Computed values

| crystal | case | theory | result |
|---|---|---|---|
| initially clean Al(111) with 3.6 F atoms added per nm² | recoil ejection of AlF from the surface, outward-normal kick to the whole AlF group, 3 Al-Al and 2 Al-F bonds to the surface, Al 1.57 Å below the highest atom, 0.83 nm² cell, 0 K, one trajectory, 5.645 eV recoil | r²SCAN molecular dynamics | maximum substrate atom displacement at the moment of AlF escape 1.54 Å |
| hydroxylated monoclinic ZrO2(001) with 7.5 bridging OH per nm² | recoil ejection of OH from the surface, OH launched as a whole with 7.275 eV along the outward normal, its O having 2 bonds to surface Zr and lying 0.48 Å below the outermost atom, 1.07 nm² surface cell, T = 0 K, single trajectory | r²SCAN molecular dynamics | maximum substrate atom displacement at the moment of OH escape 0.46 Å |
| rearranged form of α-cristobalite SiO2(101) with NH2 | recoil ejection of Si(NH2) from the surface, kick along the outward normal to the group Si(NH2) as a whole, which has 3 Si-O bonds to the surface and whose Si lies 2.35 Å below the highest atom, 1.63 nm² cell at 0 K, one trajectory after a recoil of 25.7 eV | r²SCAN molecular dynamics | maximum substrate atom displacement at the moment of Si(NH2) escape 0.92 Å |